Calculated properties

With r²SCAN, we obtain for the (010) surface of HfZrN2 [Pmmn] (9.0 Å film) an E_vac − EF of 2.03 eV.

Calculations on the LaRhPdP₂ (100) surface [P4/nmm] (4.2-Å-thick slab) with r²SCAN+SOC yield a surface formation energy of 1.21 J/m2.